Compound  Method  Remark  0 K thermochemical threshold energy [eV]
F-atom loss on electron ionization of gaseous MoF(NH₂) (products: Mo(NH₂)⁺ + F + 2 e⁻)  PBE0-D3(BJ)//ωB97X-D3(BJ)  not checked against measurements  12.23